We ran DFT-PBEsol on TlSbO4 (space group Cmmm) (remark: without LO-TO splitting) and found that its highest optical phonon frequency at Γ is 687 cm-1.
When CaLa2Cu3 (space group P4/mmm) is calculated with PET-OMat-S (machine-learned potential) (remark: without LO-TO splitting), the highest optical phonon frequency at Γ is 166 cm-1.
We ran PET-MAD-S 1.6 (machine-learned potential) on Ag2BiSbSe4 (space group Imma) (remark: without LO-TO splitting) and found that its highest optical phonon frequency at Γ is 158 cm-1.
We ran DFT-PBEsol on Ag5Te2Se (space group C2/c) (remark: without LO-TO splitting) and found that its highest optical phonon frequency at Γ is 217 cm-1.
We ran DFT-PBEsol on Ta3W2Ru (space group P4/mmm) (remark: without LO-TO splitting) and found that its highest optical phonon frequency at Γ is 217 cm-1.
When TiNb2Mo4Al (space group R-3m) is calculated with DFT-PBEsol (remark: without LO-TO splitting), the highest optical phonon frequency at Γ is 316 cm-1.
When Y3BiTe2 (space group C2/m) is calculated with DFT-PBEsol (remark: doubtful: it relaxed to a cell whose proportions differ from the given one's by over 8%; without LO-TO splitting), the highest optical phonon frequency at Γ is 172 cm-1.
When LaAu2AgAl2 (space group P-3m1) is calculated with PET-OMAD-S (machine-learned potential) (remark: without LO-TO splitting), the highest optical phonon frequency at Γ is 272 cm-1.
When Sc4GeO8 (space group C2/m) is calculated with rigid-ion Morse (force field) (remark: without LO-TO splitting), the highest optical phonon frequency at Γ is 888 cm-1.
When Fr3IrF6 (space group Fm-3m) is calculated with PET-MAD-S 1.6 (machine-learned potential) (remark: without LO-TO splitting), the highest optical phonon frequency at Γ is 517 cm-1.
We ran SevenNet-0 (machine-learned potential) on ZrAgAl (space group P-6m2) (remark: doubtful: it relaxed to a cell whose proportions differ from the given one's by over 8%; without LO-TO splitting) and found that its highest optical phonon frequency at Γ is 254 cm-1.
We ran PET-OMat-S (machine-learned potential) on MoRuNi (space group P21/m) (remark: without LO-TO splitting) and found that its highest optical phonon frequency at Γ is 238 cm-1.